Simulation summary

| Compound | Symmetry | System | Method | Remark | Result |
|---|---|---|---|---|---|
| Ti2RuB2 | P4/mbm | neutral Ru-on-Ti antisite, 30-atom cell | AM05 | - | density of states within about 0.4 eV of the Fermi energy 0.430 states/eV per atom |
| VCo8 | I4/mmm | - | DFT-r2SCAN | doubtful | K_0 195 GPa |
| Au8Ca2Sn | P-1 | neutral Ca self-interstitial, 33-atom cell | TASK | doubtful: the cell, or its vacuum, may be too small for this result | density of states within about 0.4 eV of the Fermi energy 0.258 states/eV per atom |
| BiO3Sc (0 0 1) | P21/c | 11.3 Å film | DFT-HSE06 | - | ⟨d_NN⟩ 2.069 Å; slab thickness between the outermost nuclei 9.915 Å; shortest interatomic distance 1.967 Å |
| O2RbSc (1 1 0) | I-42d | 6.3 Å film | HISS | - | ionization potential 5.70 eV |
| C5Nb2Si3 | P3m1 | neutral vacant C site (site 1 of 5), 40-atom cell | vdW-DF-C09 | - | density of states within about 0.4 eV of the Fermi energy 0.330 states/eV per atom |
| AgGaP2SeS5 | P1 | - | rev-vdW-DF2 | - | volume per atom 21.0 Å³ per atom |
| C3Mo5W | Cm | neutral vacant C site (next to 4 Mo and 2 W), 36-atom cell, from the pure elements | DFT-PBEsol | - | E_f 0.53 eV |
| Mg2ZnHgSe4 | Cm | - | MACE-MPA-0 (machine-learned potential) | - | K_0 46 GPa |
| Sn2O3 | R-3 | sheet, 2 layers | sX-LDA | - | EA 2.64 eV |
| GaHf6Sb2 (10-10) | P-62m | 19.4 Å film | r2SCAN-L | - | density of states within about 0.2 eV of the Fermi energy 0.708 states/eV per atom |
| Al5MoNbTi | P4/mmm | - | HISS | - | density of states within about 0.4 eV of the Fermi energy 0.361 states/eV per atom |
| Hg3S4Zn | - | (010)-oriented slab, about 8 Å thick (on the ordered crystal's own axes), with Te for the outermost S | DFT-r2SCAN | - | ionization potential 5.15 eV |
| B2MoTaW2 | Cmmm | - | PET-OMat-S (machine-learned potential) | - | volume per atom 12.7 Å³ per atom |
| MgPdY | - | (001)-oriented slab, about 13 Å thick (on the ordered crystal's own axes), with Lu for the outermost Y | AM05 | - | workfunction 2.65 eV |
| O6Pb3Sn | R-3 | Bi-on-Sn substitution, 1 in 4 | DFT-r2SCAN | - | substitution energy 2.60 eV |
| AlMn6Sn5Zr | P-6m2 | - | BEEF-vdW | - | computed electronic band gap 0.00 eV |
| Al4Ga2InP7 | Imm2 | neutral In-on-P antisite (site 7 of 7), 28-atom cell, from the pure elements | DFT-PBEsol | - | E_f 2.52 eV |
| Ge2RuSc6 (10-10) | P-62m | 18.7 Å film | N12 | - | computed electronic band gap 0.00 eV |
| La5Se4S | I4/mmm | (110) surface, 12.0 Å film | DFT-PBEsol | - | workfunction 2.47 eV |
| Sn4Te5 | P-3m1 | S-on-Te substitution (site 1 of 3), 20% S | rev-vdW-DF2 | - | density of states within about 0.4 eV of the Fermi energy 0.481 states/eV per atom |
| HfIr2Zn | Fm-3m | Al-on-Zn substitution, 1 in 8 | DFT-PBEsol | doubtful | substitution energy -0.95 eV |
| CuFeHf2 | Fm-3m | neutral Cu-on-Hf antisite, 32-atom cell, from the pure elements | DFT-PBEsol | - | E_f 1.02 eV |
| CrMg2S8Y3 | R-3m | neutral H interstitial, 28-atom cell | DFT-r2SCAN | - | total magnetization of the cell 7 μ_B; maximum local spin moment 3.338 μ_B |